Calculated properties

compound; system; theory; work function [eV]
MgPd3Cu2; thin (10-10)-oriented layer, roughly 7 Å in thickness, corresponding to a {211} face of the cubic parent; DFT-LDA; 5.04